HSE06 on r2SCAN geometries predicts that an O atom (bonded to 3 In and 1 Zn; 3.94 Å from the defect) at interstitial H (charge +1; as a hydroxyl; nearest metals Zn at 2.5 Å, Zn at 2.5 Å, In at 2.8 Å, In at 2.9 Å and In at 3.1 Å) in amorphous In-Zn oxide (In:Zn = 1:1) (remark: such values missed their lab check; a learned potential made the glass; the sign means little, as η is near 1) has a ¹⁷O QCC (C_Q) of -2.70 MHz.
HSE06-D3(BJ)//r2SCAN+rVV10 gives the reaction SiH3CH3(g) → SiH2CH3* + H* (dissociative adsorption) at the two atoms of one dimer (bare Si and bare Si) on clean Si(001)-2×1 with a single P atom at the nearest non-bonded equivalent surface site (A = 2.36 nm² per surface cell) (remark: not checked against measurements) a ΔE_ads before reaction (negative if bound) of -0.74 eV and a reaction energy ΔE, separated reactants → product of -2.48 eV.
rev-vdW-DF2//r2SCAN+rVV10 gives the reaction Br* + H* → HBr(g) (recombinative desorption) at two bonded surface atoms (Ge-Br and Ge-H) on otherwise hydrogen-covered silicon (110) surface (A = 1.25 nm² per surface cell) (remark: r2SCAN+rVV10 missed its lab check on barriers) an energy barrier of 1.77 eV, a reverse activation barrier measured from the adsorbed final state of 0.05 eV and an energetic span δE, max(Ej − Ei) with state j after state i, desorption included of 2.02 eV.
r²SCAN predicts that Si-vacancy-assisted migration of Si-site Sb in silicon (path: the lowest for long-range travel, charge -1) (remark: a rival form or path lies close; this method missed its lab check) has a migration volume (positive if pressure raises the barrier) of -1.6 Å^3, a strain derivative of the migration barrier for biaxial strain in the (001) plane (tensile positive), minimum over orientations of -134 meV/%, a strain derivative of the migration barrier for biaxial strain in the (001) plane (tensile positive), maximum over orientations of 85 meV/%, a min. dE_m/dε over orientations (uniaxial stress ∥ [110], tensile ε > 0) of -63 meV/% and a highest change in migration barrier per unit tensile strain over all orientations, uniaxial stress along [110] of 42 meV/%.
HSE predicts that F on O's site next to interstitial F in bixbyite In2O3 (space group Ia-3) (charge +1, spin 1/2, about C1 symmetry, nucleus: In with 6 O at 2.08 to 2.26 Å, 2.16 Å from the atom with the most spin) (remark: the isotropic part lacks core polarization) has a Fermi contact hyperfine parameter a of ¹¹⁵In of -191 MHz and an axial hyperfine parameter b for indium-115 (with A∥ = a + 2b) of -5.64 MHz.
HSE gives the Si vacancy next to H in an interstitial position in α-quartz silica (charge 0, spin 1/2, about C1 symmetry, nucleus: Si with 4 O at 1.59 to 1.71 Å, 2.46 Å from the atom with the most spin) a local spin population from Voronoi analysis of 0.004 electrons, a Ns↑ − Ns↓ in the atom's PAW sphere of -0.001 electrons and a d-orbital spin population in the atom's PAW sphere of 0.002 electrons.
rev-vdW-DF2 on r2SCAN+rVV10 geometries gives the reaction Si-CH3 + H2 → Si-H + CH4 of one molecule with one Si-CH3 bond in hydrogenated amorphous SiCN with 39 atomic percent hydrogen (simulated as Si36N22C28H54) (one site picked for a low-lying product, d(Si–C) = 1.85 Å, attacked Si bound to 2 N + 2 C, leaving C to 3 H + 1 Si, ∠Si–C–X = 108°, 110°, 114°) (remark: the same calculation in r2SCAN+rVV10 missed its lab check on reaction energies; the glass is a bond-switching model) an E(reacted glass) + E(gas-phase by-product) − E(pristine glass) − E(gas-phase reactant) of -0.63 eV.
PBEsol ΔSCF on r2SCAN+rVV10 geometries gives a C atom (in C3H9Si; bonded to 3 H and Si; C-Si 1.86 Å; one of 2 alike) of the adsorbed product of the step SiMe3(NMe2) → SiMe3* + NMe2* on clean rutile TiO2(110) (θ = 0.87 nm⁻²) (remark: not checked against measurements; the product may have lower forms) a XPS chemical shift of C 1s with respect to C bonded to 3 H and one Si in gaseous (dimethylamino)trimethylsilane of -0.22 eV.
RPBE//rev-vdW-DF2 gives the elementary step H2* + Cl* → HCl* + H* on Al3Sc(111) with mixed Al/Sc termination an activation barrier from reactants adsorbed at infinite separation of 1.26 eV.
r²SCAN gives a Zn atom (bonded to 4 O; 2.36 Å from the defect) at interstitial H (charge -1; as a hydroxyl; nearest metals Zn at 2.4 Å, Ga at 2.4 Å, Zn at 2.7 Å, In at 3.1 Å and In at 3.3 Å) in am-InGaZnO4 (remark: such values missed their lab check; a learned potential made the glass; metals trap two of the electrons, and in HSE06 such forms are almost never as stable as charge +1; includes a lasting rearrangement of the glass; the sign means little, as η is near 1) a ⁶⁷Zn quadrupolar coupling constant C_Q of -22.0 MHz and a ηQ of 0.93.
r2SCAN+rVV10//rev-vdW-DF2 gives the reaction CH3CO* + O* → CH2CO* + OH* on the Co(0001) surface (remark: the same calculation in rev-vdW-DF2 missed its lab check) an activation barrier from reactants adsorbed at infinite separation of 1.00 eV.
r²SCAN predicts that the 11 O atoms (those within 4 Å of the defect) at an O vacancy (charge 0; the missing O was bonded to 2 In and 1 Ga; nearest metals Ga at 1.7 Å, In at 1.9 Å, In at 2.0 Å, Ga at 3.7 Å and In at 3.7 Å) in amorphous In-Ga oxide (In:Ga = 1:1) (remark: not checked against measurements; a learned potential made the glass; the structure isn't a minimum in HSE06) has an initial-state contribution to the mean oxygen 1s binding-energy shift from the same atoms in the absence of the defect of 0.08 eV.
r²SCAN predicts that Fd-3m Si_(1−x)Sn_x with x = 0.463% (2.3×10²⁰ substitutional Sn atoms per cm³) (periodic neutral impurities, r2SCAN lattice of the undoped host, spin-orbit coupling neglected) (remark: not checked against measurements) has a conduction-band velocity normalised to the undoped value, after correction for supercell folding, at the energy to which one electron per dopant would fill the band of 0.99, a spectral weight of the unfolded conduction band at the level corresponding to one electron per dopant of 99 %, a Sn contribution to the conduction band at the energy reached by filling it with one electron per dopant of 0.7 % and a percentage contribution of the replaced atom to the undoped conduction band, at the level it would fill to if each dopant gave one electron of 0.5 %.
HSE gives an O vacancy near the interface of HfO2/SiO2 on Si(001) (0.1 Å into the amorphous SiO2 from interface 1, the upper (001) face of Si against SiO2, at a site bonded to 2 Si) (remark: one site in one model; one charge is only metastable; this method missed its lab check; includes rebonding) a vertical charge transition level above the Si VBM (charge -1 → 0) of 0.70 eV, a reorganization energy in the final charge state, q = -1 → 0 of 2.43 eV and a ΔQ between the relaxed geometries of charge states 0 and -1 of 8.7 amu^½ Å.
HSE gives a C atom (bonded to 1 F at 1.43 Å and 3 Si at 1.88 to 1.90 Å; bonded to the added F; 0.8 Å into the 4H-SiC from the interface at the C face (000-1) of 4H-SiC) at a C dangling bond (backed by three Si) with added F (charge -2; 0.1 Å into the 4H-SiC from the interface at the C face (000-1) of 4H-SiC) in a stack of SiO2/4H-SiC stack with (0001) and (000-1) interfaces (model 3) (remark: one small model of the interface) an IAO partial charge on C in the ground state of -0.50 e.
LDA on r2SCAN+rVV10 geometries predicts that the 180° domain wall on the (10-10) plane in wurtzite Al0.500Ga0.500N (zigzag inversion domain wall IDB*, one random distribution of the alloying elements, 216 sites in the model) (remark: not checked against measurements) has a DW energy of 308 mJ/m² and an average barrier to domain-wall displacement by one step with the wall constrained to stay planar of 543 mJ/m².